First-principles data

crystal  space group  system  functional  remark  result  lab value
LaPbO2Br  I4mm  +2% biaxial strain in the (001) plane, other dimensions held  MACE-MPA-0 (machine-learned potential)  -  energy relative to the unstrained structure 7.176 meV per atom; mean biaxial stress (tension positive) 2.435 GPa  -
CaH2  P42/mnm  -  TPSS  -  ΔH_f -0.52 eV/atom  CaH2 (Pnma): formation enthalpy -186.2 kJ/mol (298 K)
Sc2Ge2Te7  C2/m  -  DFT (PBEsol)  without LO-TO splitting  top zone-centre optical mode 232 cm-1  -
Cu3Co6Nb2Ta  Immm  -  DFT-LDA  doubtful: it includes the strain energy of another functional's geometry  ΔH_f -0.15 eV/atom  -